{"formula": "monoclinic VTe2", "sg": "C2/m", "xc": "r²SCAN+D4", "remark": "the magnetic order is undecided", "magnetic moment per atom [Bohr magnetons per atom]": 0.5}